Calculated properties

Si-N bond breaking by F⁻(aq) in SiCN modeled as a SiF3-N(CH3)SiH3 cluster, 1 M etchant, 3 more waters treated explicitly, associative channel by ωB97M-V/SMD//B3LYP-D4 (remark: this method missed its lab check) → ΔG‡ of TS4 (Si–N bond scission) measured from the separated reactants at 25 °C -37.3 kJ/mol, G_rel of the product complex (25 °C, reference: infinitely separated reactants) -54.1 kJ/mol
acid hydrolysis of the Si–N bond in the silicon nitride cluster model SiF3-N(SiH3)2 by H3O⁺ in aqueous solution, 1 M etchant, 2 more waters treated explicitly, associative channel by LC-ωPBE-D3(BJ)/SMD//B3LYP-D4 (remark: this method missed its lab check) → ΔG‡ of TS4 (Si–N bond scission) measured from the separated reactants at 25 °C 44.9 kJ/mol, G_rel of the product complex (25 °C, reference: infinitely separated reactants) -6.9 kJ/mol
HF2⁻ attack on a SiF3-OSiH3 cluster representing SiO2 with Si–O bond rupture in aqueous medium, 1 M etchant, 6 more waters treated explicitly, associative channel by r2SCAN-D4/SMD//B3LYP-D4 (remark: this method missed its lab check) → ΔG‡ of TS4 (Si–O bond scission) measured from the separated reactants at 25 °C -17.2 kJ/mol, G_rel of the product complex (25 °C, reference: infinitely separated reactants) -21.8 kJ/mol